DFT results

formula  system  functional  remark  optical dielectric constant along the a axis  clamped-ion permittivity along the b axis  cc component of the high-frequency dielectric tensor ε∞
a (101) superlattice of rutile TiO2 and SiO2  1 and 3 cation planes in turn, stress-free, space group P21, the ideal rutile cell's axes  PBEsol on r2SCAN+rVV10 geometries  this method missed its lab check  4.61  4.66  4.79